Calculated properties

At the PBEsol on HSE06 geometries level, an interstitial Fe atom in wurtzite gallium(III) nitride (charge +2, spin 2, about Cs symmetry, nucleus: Ga with 4 N at 1.84 to 2.20 Å and 1 Fe at 2.31 Å, 2.31 Å from the atom with the most spin) shows a ⁶⁹Ga nuclear quadrupole coupling eQV_zz/h of -56.2 MHz and a local spin population from Voronoi analysis of -0.002 electrons.